| compound | system | method | remark | result |
|---|---|---|---|---|
| clean W(110) | (cyclopentadienyl)trimethoxohafnium adsorbed on a full inhibitor layer of acetic acid (bound by AcOH → C2H3O2* + ½ H2; 7.4 per nm²), less one molecule per cell,, slab cell with a surface area of 1.48 nm² | r²SCAN+rVV10 | - | shortest distance from the molecule's H to an inhibitor's H 2.38 Å; height of the precursor's Hf above the undisturbed layer's top heavy atom 3.7 Å |
| clean Cu(111) | tricarbonyl(trimethylenemethane)ruthenium adsorbed on a full inhibitor layer of octylphosphonic acid (bound by OctPO3H2 → PC8H18O3* + ½ H2; 5.4 per nm²), less one molecule per cell,, slab cell with a surface area of 1.48 nm² | r²SCAN+rVV10 | the reference layer relaxed to a lower form | shortest distance from the molecule's H to an inhibitor's H 2.30 Å; height of the precursor's Ru above the undisturbed layer's top heavy atom 3.0 Å; net Bader charge of the adsorbed molecule -0.01 e |
| amorphous SiO2 with 4.1 OH per nm² | tricarbonyl(trimethylenemethane)ruthenium adsorbed on a full inhibitor layer of (dimethylamino)dimethyl(octyl)silane (bound by SiMe2(nOct)(NMe2) + H* → SiC10H23* + C2H7N; 2.8 per nm²), less one molecule per cell,, 1.45 nm² cell | r²SCAN+rVV10 | one patch of a glass that a learned potential made; the reference layer relaxed to a lower form; the slab has a lower form | shortest distance from the molecule's H to an inhibitor's H 2.24 Å; height of the precursor's Ru above the undisturbed layer's top heavy atom -2.4 Å; net Bader charge of the adsorbed molecule -0.02 e |
| non-crystalline Si3N4 with 4.3 surface NH2 and 4.3 surface NH per square nanometer | (cyclopentadienyl)tris(dimethylamido)hafnium adsorbed on a full inhibitor layer of octylphosphonic acid (bound by OctPO3H2 + NH2* → PC8H18O3* + NH3; 4.3 per nm²), slab cell with a surface area of 1.16 nm² | r²SCAN+rVV10 | one patch of a glass that a learned potential made; the slab has a lower form | shortest distance from the molecule's H to an inhibitor's H 2.15 Å; height of the precursor's Hf above the undisturbed layer's top heavy atom 2.4 Å; net Bader charge of the adsorbed molecule 0.01 e |
| clean Ru(0001) | tetrakis(ethylmethylamido)hafnium adsorbed on a full inhibitor layer of pyridine (bound by pyridine → pyridine*; 2.5 per nm²), slab cell with a surface area of 1.57 nm² | r²SCAN+rVV10 | - | shortest distance from the molecule's H to an inhibitor's H 1.95 Å; height of the precursor's Hf above the undisturbed layer's top heavy atom 4.0 Å; net Bader charge of the adsorbed molecule 0.02 e |